Simulation summary

K2Pd3Te4 (Fmmm, No. 69) | r2SCAN+SOC | m_e* 0.44 m_0
Zr2InAl (P4/mmm) | r²SCAN (remark: doubtful: the average over energy may be far from the value at the Fermi level itself, and can even change the other way) | electronic DOS in a window of about ±0.4 eV centered on the Fermi energy 0.625 states/eV per atom
Ge4Ir (P3_121, No. 152), Ru-on-Ir substitution (Ru_Ir), 1 in 6 | PET-OMAD-S (machine-learned potential) | substitution energy 0.31 eV
AsPSr2Zn (Cmc2_1, No. 36), (110)-oriented surface, 16.3 Å film | r2SCAN+D3(BJ)-ATM | surface energy 1.08 J/m^2
CoCu2Ni2 (P-3m1, No. 164) | EAM (force field) | lowest Γ-point phonon frequency excluding acoustic modes (imaginary reported as negative) 68.66 cm^-1
La5P4Sb (C2/m, No. 12), (100)-oriented surface, 18.6 Å film | vdW-DF-cx (remark: doubtful: it includes the strain energy of another functional's geometry) | surface energy 1.57 J/m^2
HITeZr (R3m, No. 160) | rVV10 | VRH shear modulus G 21.71 GPa | E_VRH 54.67 GPa | elastic stiffness c11 112.5 GPa | elastic stiffness c12 31.88 GPa | elastic stiffness c13 11.71 GPa
GaInSe3 (Cc, No. 9), (010)-oriented surface, 11.9 Å film | HISS | calculated E_g 2.47 eV